Calculated properties

crystal, symmetry, case, functional, calculated E_gap [eV], measured
Au1 Cd1 Li1 Sn1, F-43m, -, DFT-r2SCAN, 0.0, -
Ti2NbN3, P-3m1, -, BLYP, 0.0, -
Bi1 S1 Sb1 Te2, -, "freestanding sheet, biaxial in-plane strain ε = -0.5%", PBE+SOC, 0.4, -
β-caesium chloride, -, -, GW (G₀W₀@PBE), 7.5, CsCl (Pm-3m): band gap = 8.1 eV